Simulation summary

Calculations on Sr4Te3 (space group R-3m, #166) with PET-OMat-S (machine-learned potential) yield a frequency of the lowest Γ-point optical mode (negative values denote imaginary frequencies) of 35.26 cm-1.